Calculated properties

At the HSE06+D3(BJ) level, a 2D slab of Al$_6$Te$_2$SSe$_3$ (remark: doubtful: it includes the strain energy of another functional's geometry) shows an E$_{mix}$ (reference: Al$_2$TeSe and Al$_2$SSe sheets of the same type) of -11.4 meV per atom.

According to PBEsol, pyrite-type OsSe$_2$ (001) (8.9 Å thick film) has a valence band maximum below the vacuum level of 4.82 eV.

According to LDA, the (100) surface of epsilon-Cu3Sn [Pmmn] (4.2 Å film) has a work function φ of 4.80 eV.

At the MACE-MPA-0+D3(BJ) (machine-learned potential) level, a neutral S-site vacancy (site 3 of 4) in trigonal HfSnS$_4$ [P3m1] (24-atom cell, chemical potentials of the pure elements) shows a defect formation enthalpy ΔH$_f$ of 3.83 eV.

At the PBE+D3(BJ) level, a 2D slab of monoclinic Hf$_2$TiS$_6$ [C2/m] (2-layer) shows a mean nearest-neighbour distance of 2.473 Å, a separation of the outermost nuclei along the surface normal of 8.694 Å and a mean layer spacing of 5.715 Å.

At the PBEsol level, monoclinic Cs$_2$HfS$_3$ (010) [P2$_1$/m] (7.7 Å thick film) shows a mean nearest-neighbour distance of 2.692 Å, a film thickness measured between the outermost atomic centers of 7.135 Å and a shortest interatomic distance of 2.341 Å.

At the PBEsol level, tetragonal Ga$_2$AlAsSb$_2$ (100) [I-4m2] (8.0 Å thick film) shows a work function φ of 4.48 eV.

At the LDA level, a (100) slab of zhangpeishanite (BaFCl) (8.9 Å thick film) (remark: doubtful: it includes the strain energy of another functional's geometry) shows a surface energy γ of 0.52 J/m².

According to PET-MAD-S 1.6 (machine-learned potential), rock-salt HfN (001) [Fm-3m] (11.3 Å thick film) has a surface energy γ of 1.44 J/m².

According to PBE, a neutral S-on-Sb antisite in CoSbS [P213] (24-atom cell, from the pure elements) (remark: doubtful: it includes the strain energy of another functional's geometry) has a defect formation enthalpy ΔH$_f$ of 0.27 eV.

At the GFN1-xTB (tight binding) level, tetragonal Al$_4$PAs$_3$ [I-42m] shows a bulk modulus B$_0$ of 68 GPa.

According to LDA, a sheet of Pt2SSe2Te [P3m1] (3 layers) (remark: doubtful) has a work function φ of 4.76 eV.

According to PBE, orthorhombic ZrTiSi$_2$ (010) [Pmn2$_1$] (20.3 Å thick film) has a mean nearest-neighbour distance of 2.531 Å, a film thickness measured between the outermost atomic centers of 18.75 Å and a shortest interatomic distance of 2.417 Å.

According to PBE, the (10-11) surface of Co6MoSi6 [P6/mmm] (3.7 Å film) has a computed band gap of 0.00 eV.

At the PBE level, tetragonal BaSr$_2$PbO [P4/mmm] shows a bulk modulus B$_0$ of 39 GPa.

According to PET-OMat-S (machine-learned potential), a neutral Cu interstitial in AlAs [I-4m2] (under +1.5% of biaxial strain in the (001) plane, 32-atom cell, As-rich) has a defect formation enthalpy ΔH$_f$ of 1.40 eV.